YBS<sub>3</sub> (R-3c) was studied in HSE06, where its calculated band gap equals 3.2 eV.
Within r²SCAN+rVV10, Cs<sub>2</sub>MgCl<sub>4</sub> (Pnma) is found to have a formation energy of -2.3 eV per atom.
Within PBE, orthorhombic ErPd2Si (Pnma) is found to have a density of 9.68 g/cm³, an energy above competing phases of -50 meV/atom and a states at Fermi level of 0.35 per eV per atom.
Within PBE, Hf<sub>5</sub>Sn<sub>2</sub>S<sub>12</sub> (C2/m) is found to have a formation energy of -1.3 eV per atom.
FeRhO<sub>3</sub> (R-3) was studied in r²SCAN+rVV10, where its calculated least direct gap equals 0.96 eV.
CsMnCl<sub>4</sub> (R-3) was studied in r2SCAN, where its density equals 3.04 g/cm³, its energy above competing phases equals 25 meV/atom and its cohesive energy equals 3.23 eV/atom.
NpCu<sub>2</sub>Si<sub>2</sub> (I4/mmm) was studied in r2SCAN, where its density equals 8.78 g/cm³, its energy above competing phases equals -142 meV/atom, its cohesive energy equals 4.81 eV/atom and its states at Fermi level equals 0.35 per eV per atom.
AgGaGeSe<sub>4</sub> (I-4) was studied in r²SCANh, where its volume equals 26 Å³ per atom.
Sr<sub>2</sub>PtTiO<sub>6</sub> (I4/m) was studied in HSE06, where its calculated band gap equals 2.6 eV.
Within PBEsol, harmonic, Tl<sub>3</sub>TaS<sub>4</sub> (I-43m) is found to have a lowest optical phonon at Γ (negative if imaginary) by PBEsol of 28 cm⁻¹, a highest phonon at Γ without the LO shift by PBEsol of 421 cm⁻¹, a lowest phonon among the waves that double the cell (negative if imaginary) by PBEsol of -8 cm⁻¹, a most imaginary phonon (negative, or 0 if there is none) by PBEsol of -8 cm⁻¹ and a top of the phonon spectrum by PBEsol of 423 cm⁻¹.
Within r2SCAN, NbCo (Pm-3m) is found to have a calculated band gap of 0.0 eV.
cubic Br6Cs2KY (Fm-3m) was studied in r²SCAN+rVV10, where its formation energy equals -2.1 eV per atom.